An O atom (bonded to 2 In and 2 Zn; 3.77 Å from the defect) at an O vacancy holding two H (charge +2; as one H on metal and a hydroxyl; the missing O was bonded to 2 In and 2 Zn; nearest metals Zn at 1.9 Å, Zn at 2.0 Å, In at 2.3 Å, In at 2.7 Å and Ga at 3.5 Å) in a-InGaZnO4 at a low density of 5.24 g/cm³ was studied in LAK on r2SCAN geometries (remark: such values missed their lab check; a learned potential made the glass), where its nuclear quadrupole coupling constant C_Q of ¹⁷O equals 4.03 MHz.